Simulation summary

According to r2SCAN+rVV10, orthorhombic La4BiAs2 in Cmcm, orthorhombic has an average Bader volume of La of 27.4 Å3, an average Bader volume of Bi of 49.1 Å3 and an average Bader volume of As of 35.8 Å3.

According to r2SCAN, orthorhombic Ti6Pd5Zn in Cmmm, orthorhombic has an electric field gradient (EFG) Vzz at zinc nuclei of -3.56 ×10²¹ V/m², an EFG asymmetry parameter η at the Zn site of 0.11, a size of the Zn NMR quadrupolar coupling CQ of 10.5 MHz and a highest Zn NQR frequency of 3.14 MHz.